r2SCAN meta-GGA predicts that a Ga atom (bonded to 4 O; 3.13 Å from the defect) at an O vacancy with one H 2.1 Å away (charge -1; as H on metal; the missing O was bonded to 3 Ga; the metals nearest to the vacant site are Ga at 1.4 Å, Ga at 1.6 Å, Ga at 2.2 Å, Ga at 3.2 Å and Ga at 3.6 Å) in amorphous Ga2O3 (a-Ga2O3) (remark: not checked against measurements; a learned potential made the glass; metals trap two of the electrons; without the cell's charged background, about 0.2 eV higher per unit of positive charge; with the core hole its sign may differ) has an initial-state Ga 1s binding-energy shift (relative to its element's mean in the defect-free film) of 0.26 eV and an initial-state Ga 1s binding-energy shift (relative to the same atom without the defect) of 0.01 eV. HSE06//r2SCAN+rVV10 predicts that a single Cr adatom on monolayer 1T-HfS2 (remark: the same calculation in r2SCAN+rVV10 missed its lab check on barriers; the program warned about an electronic state; may depend on the cell and k-mesh) has a hopping diffusion barrier in the easiest direction of 0.380 eV. r2SCAN+rVV10 on r2SCAN geometries gives Rh_i in amorphous Ga2O3 (mean over cells' lowest sites) (remark: not checked against measurements; a learned potential made the glass; charge or spin leaves the guest in some cells) a transition level above valence band (+1/0) of 2.39 eV. transition-state theory with Eckart tunneling on PBE0-D3(BJ)//ωB97X-D3(BJ) predicts that the gas-phase ligand exchange Ta((CH3)3CN)(N(CH3)2)3 + SiH(CH3)3 → TaH((CH3)3CN)(N(CH3)2)2 + Si(CH3)3(N(CH3)2) (remark: not checked against measurements) has a log10 of the rate constant in cm³ molecule⁻¹ s⁻¹ (100 °C, high-pressure limit) of -23.4, a log10 of the rate constant in cm³ molecule⁻¹ s⁻¹ (200 °C, high-pressure limit) of -22.1, a log10 of the rate constant in cm³ molecule⁻¹ s⁻¹ (300 °C, high-pressure limit) of -21.1 and a log10 of the rate constant in cm³ molecule⁻¹ s⁻¹ (400 °C, high-pressure limit) of -20.4. r2SCAN+rVV10 predicts that the etch step (*Ge)(*Si)GeF2 + HF(g) → (*Si)GeF3 + *GeH (HF breaking the Ge-Ge back bond; once the site has reacted with 1 F2) on Si0.5Ge0.5(100)-(2×1):F (one F per dimer atom) (at the Ge that starts bonded to F at 1.72, F at 1.78, Si at 2.40 and Ge at 2.43 Å, whose 2.43 Å bond breaks, 1.22 nm² cell) (remark: one random arrangement of the alloy) has a zero-point correction to the activation barrier (from the adsorbed state) of -0.14 eV, a zero-point correction to the transition-state energy (relative to the separated reactants) of -0.07 eV, a zero-point correction to the adsorption energy before reaction of 0.07 eV and a zero-point correction to the reaction energy (from the separated reactants to the product) of 0.02 eV. HSE06 on r2SCAN geometries gives a Ga atom (bonded to 4 O; 2.60 Å from the defect) at interstitial H (charge -1; as a hydroxyl; nearest metals Ga at 2.4 Å, Ga at 2.5 Å, Ga at 2.6 Å, Ga at 2.6 Å and In at 2.8 Å) in amorphous ternary oxide containing indium and gallium in a mole ratio of 1 to 2 (remark: such values missed their lab check; a learned potential made the glass; metals trap two of the electrons, and in HSE06 such forms are almost never as stable as charge +1; includes a lasting rearrangement of the glass) a quadrupole coupling C_Q of ⁷¹Ga of -24.1 MHz. PBEsol on rescaled r2SCAN geometries predicts that an extra S atom in amorphous Ru50Ta50 (in one cell, at the highest saddle of the easiest endless path, with nearby atoms Ru 2.25, Ta 2.30, Ta 2.35, Ta 2.37, Ru 2.38, Ta 2.71 Å away, without zero-point energy) (remark: not checked against measurements; for H in metallic glasses such barriers are mostly above the measured ones; a learned potential made the glass) has an activation energy of permeation (per atom, from triplet S2 gas) of 0.13 eV and an activation energy of diffusion of 2.58 eV. r2SCAN+rVV10 gives layered hexagonal (held flat) GaN with Be on 8.33% of the cation sites and Sn on 8.33% of the cation sites (stress-free, one quasi-random Ga40Be4Sn4N48 cell) a volume per cation site of 22.43 Å³ and a c/a ratio of 1.462. PBEsol ΔSCF on r2SCAN+rVV10 geometries gives an N atom (in C12H29N3Ta; bonded to 2 C and Ta, and to Zr of the surface) of the adsorbed product of the step O-H* + Ta(NtBu)(NEt2)3 → O-Ta(NtBu)(NEt2)2* + HNEt2 on hydroxyl-covered monoclinic ZrO2(001) with a bridging OH density of 7.5 × 10¹⁴ cm⁻² (coverage 0.93 per nm²) (remark: its lab check passed, but had no case like this; the product may have lower forms) a core-level N 1s binding energy (from the vacuum level of the adsorbate-free surface, calibrated to one measured line) of 402.68 eV. PBE0-D3(BJ)//ωB97X-D3(BJ) gives the gas-phase dissociation Pt(CO)2(NCMe) → Pt(CO)2 + MeCN (NCMe: acetonitrile) (remark: not checked against measurements) a bond dissociation energy at 0 K of 0.54 eV. DD-RSH-CAM gives cerium at the boron position (Ce(B)) in Al7BN8 in No. 8 (an ordered alloy) (remark: less sure for a partly filled d or f shell; not checked against measurements) a transition level above valence band (+1/0) of 2.78 eV and a transition level below conduction band (+1/0) of 3.12 eV. r2SCAN + Landauer transport predicts that Ti at the Σ3 (112)[1-10] symmetric tilt grain boundary in fcc Ir (substituting for Ir, 1.38 solute atoms per nm²) (remark: this method missed its lab check on pure metals' clean boundaries; the solute hardly binds there; the solute's site lies off the boundary plane; may not be converged) has a specific resistance added to the clean boundary's of 0.083 fΩ m², a specific resistance of 0.657 fΩ m², a mean electron reflection probability of 56.7 % and a Landauer conductance per area of 0.8629 ×10¹⁵ S/m².